DFT results

double perovskite Y2CoMnO6 / r2SCAN+U / electrons per atom (filled shells, O 2p): 5.0 / band centre from the valence band top (filled shells, O 2p): -2.95 eV
V3S [P42/nbc] / r²SCAN / interband ε2 (3 eV): 21 / interband ε2 (5 eV): 9.0
C8H14O12Sr2 [P21/c] / r2SCAN+rVV10 shifted to the HSE06 gap / refractive index at long wavelengths: 1.59 / electronic permittivity: 2.54 / refractive index at 589 nm: 1.61 / birefringence at long wavelengths: 0.082 / birefringence at 589 nm: 0.087 / Abbe number: 64
Mg2Ni3Zn [P63/mmc] / r²SCAN / states at the Fermi level: 0.69 per eV per atom